First-principles data

When gaseous La(OMe)2 (name: dimethoxolanthanum) is calculated with ωB97X-D3(BJ), the central atom–ligand distance d(La–O) is 2.147 Å and the ∠O–La–O is 113 deg. We ran ωB97X-D3(BJ) on gaseous LaOF (name: fluorooxolanthanum) and found that its La–O separation is 1.922 Å, its La–F separation is 2.190 Å and its F-La-O bond angle is 113 deg. We ran PBE0-D3(BJ) on gaseous La(OAc)3 and found that its La-O bond distance, center to ligand is 2.435 Å, its IAO partial charge of the central La atom is 1.50 e and its Q_Bader of the central La is 2.29 e. When gaseous La(OH)⁻ (doublet, anion of: hydroxolanthanum) is calculated with ωB97X-D3(BJ), the La–O separation is 2.180 Å.